Simulation summary

- Ga$_2$Rh$_2$Y(1 0 0) surface in P4/nmm, no. 129, 4.2-Å-thick slab: r2SCAN+SOC (remark: doubtful) density of states N(E) averaged over approximately E$_F$ ± 0.2 eV 0.577 states/eV per atom
- V$_2$BaP$_2$ in I4/mmm, no. 139: r2SCAN density of states N(E) averaged over approximately E$_F$ ± 0.4 eV 0.644 states/eV per atom
- TiSe(11-20) surface in P-6m2, no. 187, 8.4-Å-thick slab: HSE06 WF 3.80 eV
- LaPdGeP in P4/nmm, (100) surface, 10.4 Å film: r2SCAN WF 3.71 eV